DFT results

* AgAlSeS (space group I212121): DFT (PBEsol) wavenumber of the lowest-lying optical phonon at the Brillouin zone centre (negative if imaginary) 12.37 cm⁻¹
* IrAg2NiAl4 (space group Pmm2): DFT (r2SCAN) (remark: doubtful: it includes the strain energy of another functional's geometry) E_f -0.42 eV atom⁻¹